Computed values

W₂XeS₄ [P6̄m2] / r²SCAN+rVV10 / electron density-of-states effective mass: 1.87 m₀ / electron effective mass in the lightest direction: 0.31 m₀ / vertical energy gap from the conduction band edge to the next band up: 0.30 eV / hole density-of-states effective mass: 1.14 m₀ / hole effective mass in the lightest direction: 0.91 m₀ / hole effective mass in the heaviest direction: 1.31 m₀
NbSe₂IBr [Cm] / r²SCAN+rVV10 / electron density-of-states effective mass: 3.61 m₀ / electron effective mass in the lightest direction: 0.66 m₀ / maximum directional electron effective mass: 3.39 m₀ / vertical energy gap from the conduction band edge to the next band up: 0.71 eV / hole density-of-states effective mass: 2.92 m₀ / hole effective mass in the lightest direction: 1.26 m₀
Tl₄V₂O₇ [P3̄m1] / r²SCAN+rVV10 / electron density-of-states effective mass: 3.66 m₀ / electron effective mass in the lightest direction: 1.25 m₀ / maximum directional electron effective mass: 9.80 m₀ / vertical energy gap from the conduction band edge to the next band up: 0.00 eV / hole density-of-states effective mass: 0.69 m₀ / hole effective mass in the lightest direction: 0.55 m₀
Ga₃Al₂SbAs₄ [Cm] / r²SCAN+rVV10 / electron density-of-states effective mass: 0.29 m₀ / electron effective mass in the lightest direction: 0.13 m₀ / maximum directional electron effective mass: 0.31 m₀ / vertical energy gap from the conduction band edge to the next band up: 1.01 eV / hole density-of-states effective mass: 0.77 m₀ / hole effective mass in the lightest direction: 0.11 m₀
Sr₂GaTaO₆ [I4/m] / r²SCAN+rVV10 / electron density-of-states effective mass: 3.15 m₀ / electron effective mass in the lightest direction: 1.06 m₀ / maximum directional electron effective mass: 1.98 m₀ / vertical energy gap from the conduction band edge to the next band up: 0.00 eV / hole density-of-states effective mass: 6.55 m₀ / hole effective mass in the lightest direction: 1.13 m₀
AcMgSnH [P3m1] / r²SCAN+rVV10 / electron density-of-states effective mass: 0.25 m₀ / electron effective mass in the lightest direction: 0.20 m₀ / maximum directional electron effective mass: 0.42 m₀ / vertical energy gap from the conduction band edge to the next band up: 2.02 eV / hole density-of-states effective mass: 0.93 m₀ / hole effective mass in the lightest direction: 0.68 m₀
RbTlBi2S4 [P2/m] / r2SCAN / electron density-of-states effective mass: 0.26 m₀ / electron effective mass in the lightest direction: 0.19 m₀ / maximum directional electron effective mass: 0.55 m₀ / vertical energy gap from the conduction band edge to the next band up: 0.61 eV / hole density-of-states effective mass: 0.34 m₀ / hole effective mass in the lightest direction: 0.33 m₀
Sr₂GaNbO₆ [C2/m] / r²SCAN+rVV10 / electron density-of-states effective mass: 4.14 m₀ / electron effective mass in the lightest direction: 1.45 m₀ / maximum directional electron effective mass: 3.91 m₀ / vertical energy gap from the conduction band edge to the next band up: 0.04 eV / hole density-of-states effective mass: 5.26 m₀ / hole effective mass in the lightest direction: 1.39 m₀
Dion–Jacobson layered perovskite CsBa₂Ta₃O₁₀ / r2SCAN / electron density-of-states effective mass: 0.86 m₀ / electron effective mass in the lightest direction: 0.30 m₀ / vertical energy gap from the conduction band edge to the next band up: 0.72 eV / hole density-of-states effective mass: 3.62 m₀ / hole effective mass in the lightest direction: 1.31 m₀ / splitting between the top two valence bands at the VBM: 0.00 eV
chalcopyrite MnGeAs₂ / r2SCAN / electron density-of-states effective mass: 0.77 m₀ / electron effective mass in the lightest direction: 0.62 m₀ / maximum directional electron effective mass: 1.27 m₀ / vertical energy gap from the conduction band edge to the next band up: 0.09 eV / hole density-of-states effective mass: 2.74 m₀ / hole effective mass in the lightest direction: 0.85 m₀
ordered Hg₀.₅Zn₀.₅I₂ [P2₁/m] / r2SCAN / electron density-of-states effective mass: 0.27 m₀ / electron effective mass in the lightest direction: 0.24 m₀ / maximum directional electron effective mass: 0.35 m₀ / vertical energy gap from the conduction band edge to the next band up: 0.66 eV / hole density-of-states effective mass: 2.10 m₀ / hole effective mass in the lightest direction: 0.64 m₀
ordered MnSe₀.₅S₀.₅ [R3̄m] / r2SCAN / electron density-of-states effective mass: 3.40 m₀ / electron effective mass in the lightest direction: 1.21 m₀ / maximum directional electron effective mass: 2.53 m₀ / vertical energy gap from the conduction band edge to the next band up: 0.60 eV / hole density-of-states effective mass: 0.85 m₀ / hole effective mass in the lightest direction: 0.32 m₀
Ba₂HfSnO₆ [Fm3̄m] / r2SCAN / electron density-of-states effective mass: 0.39 m₀ / electron effective mass in the lightest direction: 0.39 m₀ / maximum directional electron effective mass: 0.39 m₀ / vertical energy gap from the conduction band edge to the next band up: 0.58 eV / hole density-of-states effective mass: 6.75 m₀ / hole effective mass in the lightest direction: 2.02 m₀
CuGeSiP₃ [Cc] / r²SCAN+rVV10 / electron density-of-states effective mass: 0.35 m₀ / electron effective mass in the lightest direction: 0.16 m₀ / maximum directional electron effective mass: 0.30 m₀ / vertical energy gap from the conduction band edge to the next band up: 0.58 eV / hole density-of-states effective mass: 0.55 m₀ / hole effective mass in the lightest direction: 0.14 m₀
T2-MgAl₂C₂ / r2SCAN / electron density-of-states effective mass: 1.28 m₀ / electron effective mass in the lightest direction: 0.35 m₀ / maximum directional electron effective mass: 0.47 m₀ / vertical energy gap from the conduction band edge to the next band up: 2.18 eV / hole density-of-states effective mass: 3.20 m₀ / hole effective mass in the lightest direction: 0.28 m₀
SnO [Iba2] / r2SCAN / electron density-of-states effective mass: 0.67 m₀ / electron effective mass in the lightest direction: 0.28 m₀ / maximum directional electron effective mass: 2.14 m₀ / vertical energy gap from the conduction band edge to the next band up: 1.03 eV / hole density-of-states effective mass: 1.21 m₀ / hole effective mass in the lightest direction: 0.44 m₀